DFT results

We ran r2SCAN on Pb2BaBrF5 (No. 129) (at 300 K) and found that its lattice thermal conductivity along the a axis within a single 100 nm grain is 1.1 W m-1 K-1, its b-axis κ_ph within one 100 nm crystallite is 1.1 W m-1 K-1 and its κ_L along c in a single 100 nm grain is 0.42 W m-1 K-1.